LiYAuTl (F-43m) | MS-B86bl | volume: 20 A^3/atom